{"compound": "Al₂AgIr₂CrTi₂", "space_group": "P4̄m2", "method": "r2SCAN", "titanium electric field gradient (V_zz) [×10²¹ V/m²]": -0.50, "Ti quadrupolar asymmetry parameter η_Q": 0.36, "magnitude of e²qQ/h at the Ti site [MHz]": 2.96, "highest-frequency Ti NQR line [MHz]": 0.626, "chromium electric field gradient (V_zz) [×10²¹ V/m²]": 0.41, "Cr quadrupolar asymmetry parameter η_Q": 0.00}
{"compound": "Fe₄MnTa", "space_group": "F4̄3m", "method": "r2SCAN", "tantalum electric field gradient (V_zz) [×10²¹ V/m²]": 0.00, "manganese electric field gradient (V_zz) [×10²¹ V/m²]": 0.00, "iron electric field gradient (V_zz) [×10²¹ V/m²]": -5.99, "Fe quadrupolar asymmetry parameter η_Q": 0.00}
{"compound": "SnMg₂N", "space_group": "P6₃/mmc", "method": "r2SCAN", "nitrogen electric field gradient (V_zz) [×10²¹ V/m²]": 2.36, "N quadrupolar asymmetry parameter η_Q": 0.00, "magnitude of e²qQ/h at the N site [MHz]": 1.17, "highest-frequency N NQR line [MHz]": 0.874}
{"compound": "Ca4MgAu", "space_group": "F-43m", "method": "r2SCAN", "magnesium electric field gradient (V_zz) [×10²¹ V/m²]": -0.50, "Mg quadrupolar asymmetry parameter η_Q": 0.00, "magnitude of e²qQ/h at the Mg site [MHz]": 2.40, "highest-frequency Mg NQR line [MHz]": 0.721}
{"compound": "BiNa₂AsSe₄", "space_group": "P2/m", "method": "r2SCAN+rVV10", "bismuth electric field gradient (V_zz) [×10²¹ V/m²]": 3.03, "Bi quadrupolar asymmetry parameter η_Q": 0.39, "magnitude of e²qQ/h at the Bi site [MHz]": 30.9, "highest-frequency Bi NQR line [MHz]": 5.08, "arsenic electric field gradient (V_zz) [×10²¹ V/m²]": -1.08, "As quadrupolar asymmetry parameter η_Q": 0.05}
{"compound": "BaMo6Te6", "space_group": "P-6", "method": "r2SCAN+rVV10", "barium electric field gradient (V_zz) [×10²¹ V/m²]": 2.41, "Ba quadrupolar asymmetry parameter η_Q": 0.00, "magnitude of e²qQ/h at the Ba site [MHz]": 13.8, "highest-frequency Ba NQR line [MHz]": 6.89}
{"compound": "CaCm₂Te₄", "space_group": "P2/m", "method": "r2SCAN+rVV10", "calcium electric field gradient (V_zz) [×10²¹ V/m²]": -1.02, "Ca quadrupolar asymmetry parameter η_Q": 0.09, "magnitude of e²qQ/h at the Ca site [MHz]": 1.00, "highest-frequency Ca NQR line [MHz]": 0.215}
{"compound": "Pd₂YCaSi₄", "space_group": "Amm2", "method": "r2SCAN", "calcium electric field gradient (V_zz) [×10²¹ V/m²]": 1.44, "Ca quadrupolar asymmetry parameter η_Q": 0.19, "magnitude of e²qQ/h at the Ca site [MHz]": 1.42, "highest-frequency Ca NQR line [MHz]": 0.303, "yttrium electric field gradient (V_zz) [×10²¹ V/m²]": 4.55, "Y quadrupolar asymmetry parameter η_Q": 0.36}